{"compound": "SrGaSbO", "space_group": "P63mc", "method": "r2SCAN shifted to the HSE06 gap", "static refractive index n(0)": 2.80, "optical dielectric constant": 7.86, "RI at 589 nm": 3.59, "birefringence in the long-wavelength limit": 0.615, "birefringence Δn at 589 nm": 1.506, "lowest photon energy with direct absorption coefficient α_dir ≥ 1 μm⁻¹ [eV]": 2.06}
{"compound": "LaCuW2O8", "space_group": "P-1", "method": "DFT-r2SCAN", "magnitude of the Cu quadrupole coupling constant [MHz]": 55.2, "frequency of the uppermost Cu NQR line [MHz]": 29.1}
{"compound": "Ra2YbSnO6 (radium ytterbium tin oxide)", "space_group": "Fm-3m", "method": "DFT-r2SCAN", "per-atom electron population of the occupied Sn(5p) states": 0.9, "occupied Sn 5p band center relative to the Fermi level [eV]": -3.41, "per-atom electron population of the occupied O(2p) states": 5.1, "occupied O 2p band center relative to the Fermi level [eV]": -1.51}
{"compound": "ZnTa2O6 (zinc tantalum oxide)", "space_group": "C2/m", "method": "DFT-r2SCAN", "elastic modulus c46 [GPa]": -10.4}